a-Si2N2O, reaction Si-N + H2S → Si-SH + H-N of one molecule with one Si-N bond, d(Si–N) = 1.87 Å, bond selected for a low-lying TS and product, attacked Si bonded to 1 O + 3 N, leaving N 3-fold coordinated by Si, angles 89°, 153° to the bond by r2SCAN+rVV10 (remark: a learned potential made the glass; a higher saddle may lie on the way) => ZPE correction to the TS energy (relative to the gas-phase molecule and the empty glass) 0.05 eV
amorphous Ga2O3, reaction Ga-O + H2 → Ga-H + H-O of one molecule with one Ga-O bond, at one 1.92 Å bond picked as typical, with the attacked Ga bonded to 5 O, and the leaving O to 3 Ga at angles of 113° and 115° to the bond by r2SCAN+rVV10 (remark: a learned potential made the glass; reducing the cations instead may be far more favourable; a higher saddle may lie on the way) => ZPE correction to the TS energy (relative to the gas-phase molecule and the empty glass) 0.14 eV